When Cr1 Rh4 [#87] is calculated with PBEsol+SOC, the mean density of states in a window of roughly ±0.2 eV centred on EF is 1.132 states/eV per atom, the largest local magnetic moment (spin contribution) is 1.551 μ_B and the maximum absolute local orbital moment is 0.014 μ_B.
We ran DFT-r2SCAN on a Cl6 Cr1 Cs1 V1(11-20) slab [#149] (9.3 Å thin film) and found that its largest local magnetic moment (spin contribution) is 3.151 μ_B.
When Si_As (next to 3 Au and 6 Ca) in As1 Au1 Ca1 [#157] (1 of 9 replaced) is calculated with PET-MAD-S 1.6 (machine-learned potential), the ΔE_sub is 1.00 eV.
We ran DFT-PBEsol on Mo15 Nb1 [#221] and found that its mean density of states in a window of roughly ±0.4 eV centred on EF is 0.608 states/eV per atom.
We ran DFT-PBEsol on a Ba2 Ca1 O6 W1(0 1 0) slab [#12] (8.8 Å thin film) and found that its γ_surf is 1.03 J m⁻².
When V_Ir× in Ga1 Ir3 Y2 [#194] (36-site supercell, all Δμ = 0 relative to the elemental phases) is calculated with r2SCAN+D3(BJ)-ATM+SOC (remark: doubtful: it includes the strain energy of another functional's geometry), the formation energy is 2.42 eV.
When In_Mo in Mo1 S3 Ta1 Te1 [#10] (1 of 4 replaced) is calculated with HSE06+D3(BJ), the ΔE_sub is 3.71 eV.
We ran DFT-HSE06 on Bi2 Ca1 In3 [#15] and found that its mean density of states in a window of roughly ±0.4 eV centred on EF is 0.362 states/eV per atom.
We ran DFT-PBEsol on Eu1 Ge1 Si1 Zn2 [#63] and found that its atomic volume is 18.2 Å³/atom.
When Mo4 W5 [#139] is calculated with DFT-r2SCAN, the atomic volume is 15.8 Å³/atom.
We ran DFT-PBEsol on Nb1 Ti5 [#38] and found that its θD from elastic constants is 335.1 K.
We ran r2SCAN+SOC on W_Sc in Ge6 Ir7 Sc4 [#229] (1 of 8 replaced) and found that its ΔE_sub is 4.35 eV.
We ran optB88-vdW on Zn substituting for Cu in Cu2HgGeSSe3 [Cm] (1 in 8) and found that its computed HOMO-LUMO energy gap ΔEHL is 0.000 eV.
When Ir1 Ni5 [#12] is calculated with DFT-PBEsol, the a is 7.927 Å, the lattice constant b is 3.536 Å, the unit cell dimension c is 5.006 Å, the D_calc is 12.14 g/cc, the mean nearest-neighbour distance is 2.479 Å and the cell angle beta (conventional cell) is 108.8 °.
We ran PBEsol+SOC on V_P× (next to 6 Co and 3 Sc) in Co1 P1 Sc1 [#157] (27-atom supercell) and found that its mean density of states in a window of roughly ±0.4 eV centred on EF is 0.620 states/eV per atom and its maximum absolute local orbital moment is 0.032 μ_B.
When a C1 In1 Nb1 Ta1(11-20) slab [#187] (4.7 Å thin film) is calculated with HISS, the computed energy band gap is 0.00 eV.
We ran DFT-r2SCAN on Ag substituting for Au in Rh3AuZn4 [Pmmm] (1 in 4) and found that its a is 3.101 Å, its lattice constant b is 4.212 Å, its unit cell dimension c is 8.426 Å, its average distance from the dopant site to its 14 nearest neighbors is 2.802 Å and its relative change in mean atomic volume is -0.091 %.
When Ir_Ge in Ge1 O8 Zr3 [#121] (1 of 4 replaced) is calculated with DFT-HSE06, the computed widest band gap in the vicinity of the Fermi level is 2.487 eV, the computed HOMO-LUMO energy gap ΔEHL is 2.487 eV, the total magnetic moment per cell is 1 μ_B and the largest local magnetic moment (spin contribution) is 0.551 μ_B.
When P substituting for Se in skippenite (Bi2Se2Te) [R-3m] (1 in 14) is calculated with rVV10 (remark: doubtful), the total magnetic moment per cell is 0.245 μ_B and the largest local magnetic moment (spin contribution) is 0.062 μ_B.
When a CrB-type ScGa(1 0 0) slab (7.9 Å thin film) is calculated with DFT (LDA) (remark: doubtful: it includes the strain energy of another functional's geometry), the γ_surf is 1.63 J m⁻².
We ran HISS on Co2 Cu5 [#71] and found that its mean density of states in a window of roughly ±0.4 eV centred on EF is 0.224 states/eV per atom, its degree of spin polarisation around EF is -10.69 % and its largest local magnetic moment (spin contribution) is 1.931 μ_B.
When a neutral Pt vacancy in ZrPtIn [F-43m] (24-atom cell) is calculated with SCAN+rVV10, the mean density of states in a window of roughly ±0.4 eV centred on EF is 1.008 states/eV per atom.
When V_Pt× (next to 1 Mn and 11 Pt) in Mn1 Pt8 [#139] (Pt-rich environment, 27 atoms per supercell) is calculated with MACE-MPA-0 (machine-learned potential), the formation energy is 1.32 eV.
When H_i× in Br2 H1 K1 [#194] (32-atom supercell) is calculated with DFT-PBEsol (remark: doubtful: two programs disagree under PBEsol), the total magnetic moment per cell is 1 μ_B and the largest local magnetic moment (spin contribution) is 0.407 μ_B.
We ran DFT-HSE06 on a Ni3 Pt4 Sn1(1 0 0) slab [#139] (5.8 Å thin film) (remark: doubtful: the cells may be in different spin or electronic states, so their differences needn't come from the stated change) and found that its mean density of states in a window of roughly ±0.2 eV centred on EF is 0.370 states/eV per atom, its degree of spin polarisation around EF is -27.93 % and its largest local magnetic moment (spin contribution) is 1.299 μ_B.
We ran DFT (LDA) on Zr_Zn× in Ru1 Zn3 Zr2 [#166] (24-atom supercell) and found that its mean density of states in a window of roughly ±0.4 eV centred on EF is 0.859 states/eV per atom.
We ran DFT-PBEsol on Pt_Co (site 10 of 10) in Co5 Cu2 [#156] (3.33% Pt-doped) and found that its mean density of states in a window of roughly ±0.4 eV centred on EF is 0.868 states/eV per atom, its degree of spin polarisation around EF is -48.03 %, its total magnetic moment per cell is 45.45 μ_B and its largest local magnetic moment (spin contribution) is 1.634 μ_B.
We ran r2SCAN+SOC on V_Ge× (next to 1 C) in C1 Ge3 Si1 [#12] (30-atom supercell) and found that its mean density of states in a window of roughly ±0.4 eV centred on EF is 0.190 states/eV per atom.
We ran DFT-PBEsol on a Ge1 Hf1 V1(0 0 1) slab [#129] (7.2 Å thin film) and found that its vacuum work function is 3.40 eV.
When Ba1 Ca1 S4 Sr2 [#65] is calculated with DFT-HSE06, the shear modulus (VRH average) is 32.67 GPa, the Young's modulus (Voigt–Reuss–Hill average) is 80.81 GPa, the ΔH_mix relative to Sr3CaS4 (Cmmm) and Ba3CaS4 (Cmmm) is -1.727 meV per atom, the Poisson's ratio from the Hill-averaged bulk and shear moduli is 0.237, the vL (polycrystal) is 5.124 km/s and the polycrystalline transverse sound velocity is 3.009 km/s.
We ran DFT-PBEsol on Nb substituting for V in ScVO4 [Cmcm] (1 in 6) and found that its ΔE_sub is -0.41 eV.
When Cu_Pd× in Cu1 Pd1 Sn2 [#164] (36-atom supercell) is calculated with DFT-r2SCAN, the mean density of states in a window of roughly ±0.4 eV centred on EF is 0.324 states/eV per atom.